Computed values

polar Pca2₁ phase of HfO$_2$ with 6.25 cat.% Gd and compensating vacancies on 1.56% of O sites, (001) film, -1% biaxial strain, Hf$_{30}$Gd$_2$O$_{63}$ SQS cell, homogeneous polarization switching with polar and spacer layers interchanged by DFT (r2SCAN) (remark: not checked against measurements) → energy difference between the reversed and initial states at fixed dopant positions 21.9 meV per formula unit, P$_s$ along c (ΔP/2) 50.6 μC/cm²
polar o-ZrO$_2$ co-doped with cation-site Sc (6.25%) and anion-site H (3.12%), unstressed, a single quasi-random Zr$_{30}$Sc$_2$O$_{62}$H$_2$ supercell, uniform P reversal in which polar and spacer layers trade places by r2SCAN+rVV10 (remark: not checked against measurements) → energy difference between the reversed and initial states at fixed dopant positions 20.0 meV per formula unit, P$_s$ along c (ΔP/2) 52.0 μC/cm²
polar orthorhombic (Pca21) ZrO$_2$ with Ca on 3.12% of the cation sites and Nb on 6.25% of the cation sites, zero external stress, single Zr$_{29}$Nb$_2$CaO$_{64}$ SQS cell, concerted ferroelectric switching via tetragonal geometry by DFT-PBEsol (remark: not checked against measurements) → energy difference between the reversed and initial states at fixed dopant positions -2.9 meV per formula unit, P$_s$ along c (ΔP/2) 54.6 μC/cm²
polar orthorhombic (Pca21) Hf0.5Zr0.5O2 with La on 6.25% of the cation sites and P on 6.25% of the cation sites, stress-free, one quasi-random Hf14Zr14La2P2O64 cell, uniform polarization reversal through the tetragonal structure by r2SCAN+rVV10 (remark: not checked against measurements; the polar phase is strongly distorted; a more distorted form of the stress-free polar phase is lower) → energy difference between the reversed and initial states at fixed dopant positions -10.0 meV per formula unit, P$_s$ along c (ΔP/2) 33.5 μC/cm²
polar o-Hf$_{0.5}$Zr$_{0.5}$O$_2$ with 6.25% of the cations replaced by Sn, (111) film, +2% biaxial strain, Hf$_{15}$Zr$_{15}$Sn$_2$O$_{64}$ SQS cell, homogeneous polarization switching with polar and spacer layers interchanged by r2SCAN+rVV10 (remark: not checked against measurements) → energy difference between the reversed and initial states at fixed dopant positions 0.5 meV per formula unit, P$_s$ along c (ΔP/2) 44.4 μC/cm², out-of-plane spontaneous polarisation 25.3 μC/cm²
polar o-Hf$_{0.5}$Zr$_{0.5}$O$_2$ with 12.5% of the cations replaced by Ce, (001) thin film, in-plane biaxial strain +2%, one Hf$_{14}$Zr$_{14}$Ce$_4$O$_{64}$ quasirandom supercell, homogeneous ferroelectric switching with the path passing through the tetragonal polymorph by DFT (LDA) (remark: not checked against measurements) → energy difference between the reversed and initial states at fixed dopant positions 2.7 meV per formula unit, P$_s$ along c (ΔP/2) 45.0 μC/cm²